Compound & Space group & Case & Functional & Result \\
\hline
wurtzite GaN & - & Be–H complex (Be_Ga–H_i), charge state 0, C_3v symmetry & RPBE at r2SCAN's lattice & length of the defect's H-N bond 1.016 angstrom; H···N distance from the defect H atom to the nearest acceptor it points toward 2.457 angstrom; interatomic distance d_Be–N from the defect Be, averaged over 3 adjacent N atoms 1.694 angstrom \\
AlN & P63mc & Be on Al's site at the prismatic stacking fault on (11-20), with a shift of 1/2[1-101], charge -1 & DFT (r2SCAN) & Q_Bader(Be), site nearest the fault plane 1.73 e; nearest-neighbour distance of Be at the site closest to the fault plane 1.788 angstrom; beryllium Bader net charge away from the fault (bulk-like site) 1.73 e; nearest-neighbor distance of Be far from the fault 1.825 angstrom \\